GeAsSe (Pnna); r2SCAN+D3(BJ) (remark: without LO-TO splitting); highest phonon wavenumber at q = 0 (without LO–TO splitting) 324 cm-1
Tl2CuSbS4 (I-42m); WC (remark: without LO-TO splitting); highest phonon wavenumber at q = 0 (without LO–TO splitting) 304 cm-1
Cd2ZnS2Te (P3m1); PET-OMAD-S (machine-learned potential) (remark: without LO-TO splitting); highest phonon wavenumber at q = 0 (without LO–TO splitting) 302 cm-1
Ti4AuC2Sb (P-6m2); PET-OMat-S (machine-learned potential) (remark: without LO-TO splitting); highest phonon wavenumber at q = 0 (without LO–TO splitting) 595 cm-1
beta-PbO (Pbcm), +1% biaxial strain in the (100) plane; rVV10 (remark: without LO-TO splitting); highest phonon wavenumber at q = 0 (without LO–TO splitting) 392 cm-1
CoAsO4 (C2/m); MACE-MPA-0+D3(BJ) (machine-learned potential) (remark: without LO-TO splitting); highest phonon wavenumber at q = 0 (without LO–TO splitting) 604 cm-1
TiPd2 intermetallic (I4/mmm); MACE-MPA-0 (machine-learned potential) (remark: without LO-TO splitting); highest phonon wavenumber at q = 0 (without LO–TO splitting) 201 cm-1
Al8P5Sb3 (Pm), +2.25% biaxial strain in the (010) plane, other dimensions held; PBEsol (remark: without LO-TO splitting); highest phonon wavenumber at q = 0 (without LO–TO splitting) 417 cm-1
Ba2ZrTiN4 (P4mm), +2.4% biaxial strain in the (001) plane, other dimensions held; PBEsol (remark: without LO-TO splitting); highest phonon wavenumber at q = 0 (without LO–TO splitting) 762 cm-1
niggliite (PtSn), +1.5% biaxial strain in the (0001) plane; PBEsol (remark: without LO-TO splitting); highest phonon wavenumber at q = 0 (without LO–TO splitting) 194 cm-1
BaMg2SbBi (P3m1); LDA (remark: without LO-TO splitting); highest phonon wavenumber at q = 0 (without LO–TO splitting) 236 cm-1
MgCd4Te2Se3 (P1); PET-OMat-S (machine-learned potential) (remark: without LO-TO splitting); highest phonon wavenumber at q = 0 (without LO–TO splitting) 266 cm-1
BaRh2Sn (R-3m), +0.75% uniaxial strain along [0001]; PET-OMAD-S (machine-learned potential) (remark: without LO-TO splitting); highest phonon wavenumber at q = 0 (without LO–TO splitting) 218 cm-1
Ba2AgAuP2 (barium silver gold phosphide) (P-6m2); PBEsol (remark: without LO-TO splitting); highest phonon wavenumber at q = 0 (without LO–TO splitting) 236 cm-1
Hf3S4Te2 (C2/m), +2% biaxial strain in the (100) plane; r2SCAN+D3(BJ) (remark: without LO-TO splitting); highest phonon wavenumber at q = 0 (without LO–TO splitting) 320 cm-1
AgTlSe2 (silver thallium selenide) (R-3m), +2.4% biaxial strain in the (11-20) plane, other dimensions held; r2SCAN (remark: without LO-TO splitting); highest phonon wavenumber at q = 0 (without LO–TO splitting) 113 cm-1
Ti6HfV2In3 intermetallic (Cmmm); PET-OMat-S (machine-learned potential) (remark: without LO-TO splitting); highest phonon wavenumber at q = 0 (without LO–TO splitting) 240 cm-1
CuGaW2O6 (copper gallium tungsten oxide) (R3); r2SCAN (remark: without LO-TO splitting); highest phonon wavenumber at q = 0 (without LO–TO splitting) 670 cm-1
Fe2GaB2 (iron gallium boride) (Cmmm); PBEsol (remark: without LO-TO splitting); highest phonon wavenumber at q = 0 (without LO–TO splitting) 910 cm-1
GaCu3 intermetallic (Pm-3m); PBEsol (remark: without LO-TO splitting); highest phonon wavenumber at q = 0 (without LO–TO splitting) 235 cm-1
VGeAs (I4mm), on the lattice of NbGeAs; PET-OMat-S (machine-learned potential) (remark: without LO-TO splitting); highest phonon wavenumber at q = 0 (without LO–TO splitting) 217 cm-1
Pd5ZnP (palladium zinc phosphide) (P4/mmm); PET-OMat-S (machine-learned potential) (remark: without LO-TO splitting); highest phonon wavenumber at q = 0 (without LO–TO splitting) 325 cm-1
Mg2Y intermetallic (I4/mmm); MACE-MPA-0 (machine-learned potential) (remark: without LO-TO splitting); highest phonon wavenumber at q = 0 (without LO–TO splitting) 207 cm-1
ZnPbAsSb (Cc), on the lattice of ZnSnAsSb; PBEsol (remark: without LO-TO splitting); highest phonon wavenumber at q = 0 (without LO–TO splitting) 258 cm-1